DFT results

According to MACE-MPA-0 (machine-learned potential), Cd2InGa3O8 (space group R-3m) has a formation energy of -1.7 eV per atom.
According to PBE+D3, a two-dimensional crystal of BiSbTe₃ has a formation energy of -0.1 eV per atom.
At the DFT (PBE) level, In₃Ga₂AlP₆ (space group Cm, No. 8) shows a formation energy of -0.3 eV per atom.
At the MACE-MPA-0 (machine-learned potential) level, Zn2SnO4 (space group Pbam) shows a formation energy of -1.6 eV per atom.